First-principles data

## Sr4RuGaO8 (Cmmm), neutral Sr interstitial, 28-atom cell
PBE0-1/3 results
remark: not the ground state; doubtful
calculated largest gap near E_F: 3.548 eV

## tetragonal BaMgAsF (P4/nmm, no. 129)
r²SCAN results
calculated largest gap near E_F: 1.956 eV
calculated energy gap between occupied and unoccupied states: 1.956 eV

## orthorhombic barium sulphate (Pnma, no. 62), Sr on the Ba site, 1 in every 8 substituted
DD-r2SCANH results
calculated largest gap near E_F: 10.36 eV
calculated energy gap between occupied and unoccupied states: 10.36 eV

## hexagonal delafossite ScCuO2, Nb on the Cu site, 1 in every 8 substituted
HSE results
calculated largest gap near E_F: 0.450 eV
calculated energy gap between occupied and unoccupied states: 0.401 eV
total spin magnetic moment of the cell: 2 Bohr magnetons
measured: undoped ScCuO2 (phase not stated): optical gap 3.3 eV

## trigonal ordered Ge0.3125Si0.6875 (P3m1, no. 156), C on the Ge site (site 3 of 5), 1 in every 20 substituted
HISS+SOC results
calculated largest gap near E_F: 0.622 eV
calculated energy gap between occupied and unoccupied states: 0.622 eV

## cubic TiTcPtAl (F-43m, no. 216)
MGGAC results
calculated largest gap near E_F: 0.380 eV
calculated energy gap between occupied and unoccupied states: 0.380 eV

## Mo2SSe3 (Pmm2)
GFN1-xTB (tight binding) results
remark: doubtful: it relaxed to a cell whose proportions differ from the given one's by over 8%
calculated largest gap near E_F: 0.853 eV
calculated energy gap between occupied and unoccupied states: 0.853 eV

## tetragonal hafnium germanate (I4_1/a, no. 88), Ir on the Ge site, x_Ir = 25%
DSH results
calculated largest gap near E_F: 3.301 eV
calculated energy gap between occupied and unoccupied states: 3.301 eV
total spin magnetic moment of the cell: 1 Bohr magnetons
largest atomic spin magnetic moment: 0.749 Bohr magnetons